* clean monoclinic ZrO2(-111) surface, surface Zr atom (bonded to 6 O, and to Br of the adsorbate; 1.3 Å below the adsorbate-free surface's top heavy atom; one of 3 alike) beside reacted SiBr4 (split into Br3Si (on O and Zr) and Br (on Zr)), coverage 0.75 × 10¹⁴ cm⁻²: r²SCAN+rVV10 (remark: other products may be lower) shortest bond length Zr-O 2.08 Å, longest bond length Zr-O 2.23 Å, bond length Zr-Br (to the adsorbate) 2.74 Å